Simulation summary

MgCdGe₂Bi₂As₂ (space group C2) by DFT-r2SCAN (remark: doubtful: it includes the strain energy of another functional's geometry) → energy relative to the composition-weighted average of MgCdGe₂As₄ and MgCdGe₂Bi₄ in their I4̄ forms 35.57 meV per atom